DFT results

Compound	Space group	System	Functional	Remark	Surface energy [J/m2]	observed
Al2NiRu	P4/mmm, No. 123	(110)-oriented surface, thickness t = 6.3 Å	LDA	doubtful: it includes the strain energy of another functional's geometry	2.29	-
ScAlN2	R-3m	(10-10) surface, 5.3 Å film	PBEsol	-	2.69	-
cubic ClCsO4	-	(001)-oriented surface, thickness t = 8.1 Å	revTPSS	doubtful: it includes the strain energy of another functional's geometry	0.03	-
GeHfO4	Cmmm, No. 65	(100)-oriented surface, thickness t = 13.2 Å	MACE-MPA-0+D3(BJ) (machine-learned potential)	-	1.00	-
As2CCa2Y2	P-6m2, No. 187	(11-20)-oriented surface, thickness t = 8.3 Å	LDA	doubtful: it includes the strain energy of another functional's geometry	0.94	-
AlPt3	I4/mcm, No. 140	(101)-oriented surface, thickness t = 4.5 Å	PET-OMAD-S (machine-learned potential)	-	1.71	-
NbCoNiSi2	I-4m2	(100) surface, 3.6 Å film	PBEsol	-	2.62	-
Sc2AlN3	Cmcm	(001) surface, 4.3 Å film	LAK	doubtful: it includes the strain energy of another functional's geometry	0.99	-
low cristobalite (O2Si)	-	(001)-oriented surface, thickness t = 10.6 Å	PBE+D3(BJ)	doubtful: it includes the strain energy of another functional's geometry	1.99	O2Si (phase not stated): mean surface energy 0.2577 J/m² (powder, filler surface in air, sum of dispersion and polar components, gravimetric wetting measurement)
WZ AlAs	-	(10-10)-oriented surface, thickness t = 6.9 Å	PET-MAD-S 1.6 (machine-learned potential)	-	0.73	-
BeCdHgSe3	P3m1, No. 156	(11-20)-oriented surface, thickness t = 6.1 Å	PBEsol	-	0.23	-
La3Sc	P6_3/mmc, No. 194	(0001)-oriented surface, thickness t = 11.3 Å	PET-OMat-S (machine-learned potential)	-	0.63	-
In2WO6	P42/mnm	(001) surface, 14.5 Å film	WC	doubtful: it includes the strain energy of another functional's geometry	1.26	-
galena (PbS)	Fm-3m	(110) surface, 4.2 Å film	PET-MAD-S 1.6 (machine-learned potential)	-	0.22	-
CMoW	P2_12_12, No. 18	(010)-oriented surface, thickness t = 10.5 Å	PBE	-	3.28	-
Ba2PtH6	Cmce	(110) surface, 10.9 Å film	AM05	-	0.53	-
wurtzite BN	-	(11-20)-oriented surface, thickness t = 12.7 Å	SevenNet-0 (machine-learned potential)	-	2.41	-
tetragonal scheelite BiVO4	I41/a	(001) surface, 8.8 Å film	PBE	-	0.34	-
AlCuNi	I4mm, No. 107	(100)-oriented surface, thickness t = 7.4 Å	PET-OMat-S (machine-learned potential)	-	1.91	-
MoW2	Fmmm, No. 69	(010)-oriented surface, thickness t = 11.1 Å	EAM (force field)	-	2.43	-
In2NSb	R3m, No. 160	(11-20)-oriented surface, thickness t = 5.8 Å	PBEsol	-	0.39	-
Cu2GeSe4	I-42m, No. 121	(101)-oriented surface, thickness t = 14.3 Å	PBEsol	-	0.36	-
MgSe2Zn	P6_3mc, No. 186	(10-10)-oriented surface, thickness t = 10.8 Å	CHGNet 0.3.0 (machine-learned potential)	-	0.36	-
Li2MgPb	P6_3/mmc, No. 194	(0001)-oriented surface, thickness t = 13.0 Å	RPBE	-	0.24	-